Calculated properties

When the Nb-on-W substitutional defect in suspended monolayer 2H-WSe<sub>2</sub> subjected to 2% equibiaxial tension is calculated with HSE06 (remark: a lower bound, as the guest's own compounds aren't counted; not checked against measurements), the formation energy at q = 0 under tungsten-rich conditions with body-centered cubic niobium as the Nb source is -1.04 eV and the formation energy at q = 0 under selenium-rich conditions with body-centered cubic niobium as the Nb source is -2.95 eV.

We ran rev-vdW-DF2 on Mo-site Pt in free-standing 2H-MoTe<sub>2</sub> single layer (remark: not checked against measurements) and found that its formation energy in the neutral charge state with chemical potentials from fcc Pt and bcc Mo is 2.14 eV.

When a single Ti atom adsorbed on a free-standing 2H-WS<sub>2</sub> monolayer at +4% biaxial strain is calculated with rev-vdW-DF2 (remark: not checked against measurements), the formation energy of the neutral defect relative to hcp Ti is 1.98 eV.

When CH2 on S's site in free-standing monolayer 2H-MoS2 is calculated with HSE06 (remark: a lower bound, as the guest's own compounds aren't counted; not checked against measurements), the charge-neutral formation energy, Mo-rich limit, C from graphite, H from the H<sub>2</sub> molecule is 0.72 eV and the charge-neutral formation energy, S-rich limit, C from graphite, H from the H<sub>2</sub> molecule is 2.18 eV.

We ran rev-vdW-DF2 on Mo-site Ir in free-standing 2H-MoSe<sub>2</sub> single layer (remark: a lower bound, as the guest's own compounds aren't counted; not checked against measurements) and found that its neutral defect formation energy (Mo-rich, Ir from fcc Ir) is 3.31 eV and its neutral defect formation energy (Se-rich, Ir from fcc Ir) is 1.46 eV.

We ran HSE06 on P_Te in free-standing monolayer GaTe (remark: a lower bound, as the guest's own compounds aren't counted; not checked against measurements) and found that its E<sub>form</sub> (neutral), Ga-rich, P from black P is 0.37 eV and its E<sub>form</sub> (neutral), Te-rich, P from black P is 1.30 eV.

When a vacancy of P in free-standing monolayer phosphorene is calculated with r2SCAN+rVV10 (remark: not checked against measurements), the formation energy when neutral (from black P) is 1.72 eV and the formation energy when neutral (with P from the monolayer itself) is 1.81 eV.

When free-standing 1T-HfS<sub>2</sub> monolayer with an Ti interstitial inside the layer is calculated with HSE06 (remark: depends on the cell's size; the same atoms are lower as another defect; not checked against measurements), the formation energy of the neutral defect relative to hcp Ti is 1.63 eV.

When P on B's site in free-standing monolayer h-BN is calculated with HSE06 (remark: depends on the cell's size; a lower bound, as the guest's own compounds aren't counted; not checked against measurements), the E<sub>form</sub> (neutral), B-rich, P from black P is 2.99 eV and the E<sub>form</sub> (neutral), N-rich, P from black P is 0.32 eV.

When free-standing 1T-SnSe<sub>2</sub> monolayer with an Sn interstitial inside the layer is calculated with r2SCAN+rVV10 (remark: depends on the cell's size; a carrier spreads over the cell; the same atoms are lower as another defect; not checked against measurements), the E<sub>form</sub> of the neutral defect relative to bulk α-Sn is 0.99 eV, the E<sub>form</sub> of the neutral defect, Sn-rich is 0.99 eV and the E<sub>form</sub> of the neutral defect, Se-rich is 2.10 eV.

We ran rev-vdW-DF2 on Bi_In in free-standing monolayer InSe (remark: a lower bound, as the guest's own compounds aren't counted; not checked against measurements) and found that its ΔH<sub>f</sub>(q = 0), In-rich, Bi referenced to its elemental solid is 1.35 eV and its ΔH<sub>f</sub>(q = 0), Se-rich, Bi referenced to its elemental solid is 0.47 eV.

We ran r2SCAN+rVV10 on Re on Hf's site in free-standing monolayer 1T-HfSe2 (remark: a lower bound, as the guest's own compounds aren't counted; not checked against measurements) and found that its formation energy E<sub>f</sub> of the neutral defect in the Hf-rich limit, relative to hcp Re is 4.62 eV and its formation energy E<sub>f</sub> of the neutral defect in the Se-rich limit, relative to hcp Re is 0.21 eV.

We ran HSE06 on an adatom of H on the S face on free-standing monolayer MoSSe (Janus 2H) (remark: not checked against measurements) and found that its defect formation energy in the neutral charge state, with the chemical potential set by H<sub>2</sub> gas is 1.51 eV.

We ran r2SCAN+rVV10 on S-substitutional C in freestanding ML 1T-ZrS<sub>2</sub> (remark: the same atoms are lower as another defect; not checked against measurements) and found that its formation energy when neutral (from graphite and α-S) is 5.15 eV.

When isolated In adatom on an unsupported 1T-PtSe<sub>2</sub> monolayer is calculated with HSE06 (remark: a hybrid suits the metal reservoir poorly; not checked against measurements), the formation energy in the neutral charge state (μ_In from bulk In) is 0.90 eV.

When V_Sn in free-standing monolayer SnSe (puckered) is calculated with r2SCAN+rVV10 (remark: not checked against measurements), the E<sub>form</sub> of the neutral defect relative to bulk α-Sn is 1.33 eV, the E<sub>form</sub> of the neutral defect, Sn-rich is 1.33 eV and the E<sub>form</sub> of the neutral defect, Se-rich is 0.68 eV.